Simulation summary

ZnAlNO (space group Pmc2_1) was studied in DFT (PBEsol), where its directional harmonic mean hole mass ⟨1/m_h*⟩⁻¹ equals 0.960 m₀.

Sc2FeCo3 (space group R-3m) (-1.6% biaxial strain in the (0001) plane) was studied in DFT (PBEsol) (remark: doubtful), where its net magnetic moment μ equals 0.43 μB/atom.

Rh5Ge (space group C2/m) (+1.5% (001) biaxial strain) was studied in DFT (r2SCAN), where its distance from Ge to its farthest first-shell neighbor equals 2.749 Å and its perpendicular strain ε_⊥ along the (001) normal equals -1.095 %.

Within MACE-MPA-0 (machine-learned potential), SiGe9 (space group I-4m2) (remark: without LO-TO splitting) is found to have a highest optical phonon frequency at Γ of 343 cm^-1.

Within MACE-MPA-0 (machine-learned potential), K4IrS4 (space group C2/m) (remark: not the ground state; without LO-TO splitting) is found to have a highest optical phonon frequency at Γ of 350 cm^-1.

Within DFT (LDA), Ir4MgZnHf2 (space group I4/mmm) is found to have a density of states within about 0.2 eV of the Fermi energy of 0.161 states/eV per atom.

Y3Sc3C2 (space group C2) was studied in r2SCAN+SOC, where its density of states within about 0.2 eV of the Fermi energy equals 1.082 states/eV per atom.

Within SevenNet-0 (machine-learned potential), VWRh10 (space group Imm2) is found to have a Hill-averaged shear modulus G_H of 58.65 GPa, a modulus of elasticity (Hill average) of 163.4 GPa, a polycrystalline Poisson's ratio ν (Hill average) of 0.393, a v_L (polycrystal) of 5.207 km/s, a shear sound speed (polycrystalline) of 2.184 km/s and a θ_D from the mean sound velocity of 303.5 K.

HgAl4Sb4Te (space group R3m) was studied in DFT (r2SCAN), where its directional harmonic mean hole mass ⟨1/m_h*⟩⁻¹ equals 0.206 m₀.

Within DFT (r2SCAN), RuPd5 (space group C2/m) is found to have a density of 11.94 g/cc, an average nearest-neighbor distance ⟨d_NN⟩ of 2.721 Å, an a-axis length of 4.760 Å, a b lattice parameter of 8.250 Å, a unit cell dimension c of 4.753 Å and an interaxial angle β in the conventional cell of 109.4 deg.

Within DFT (PBEsol), Ti6C5N (space group C2/m) is found to have a calculated E_gap of 0.00 eV.

Within HISS+SOC, In2AsSb2P5 (space group I-4m2) is found to have a calculated E_gap of 0.00 eV.

Within optPBE-vdW, CO2 (space group P42/mnm) (remark: doubtful) is found to have a directional harmonic mean hole mass ⟨1/m_h*⟩⁻¹ of 2.820 m₀.

ZrTa2Mo2C5 (space group C2/m) (+2% (100) biaxial strain) was studied in DFT (PBEsol), where its density of states within about 0.2 eV of the Fermi energy equals 0.252 states/eV per atom, its E_strain equals 15.35 meV per atom and its average in-plane stress (tensile positive) equals 11.06 GPa.

Within DFT (PBEsol), VW4Si3 (space group I4/mcm) is found to have a formation enthalpy of -0.36 eV per atom.

Within hybrid DFT (HSE06), Ga3In2 (space group R-3m) is found to have a formation enthalpy of 0.09 eV per atom.